Crystal, Space group, Theory, Remark, Maximum zone-center phonon frequency (no LO-TO splitting) [1/cm]
SrCaSiO4, Cmcm, DFT-PBEsol, without LO-TO splitting, 803
FeLu2O4, I4/mmm, SevenNet-l3i5 (machine-learned potential), without LO-TO splitting, 736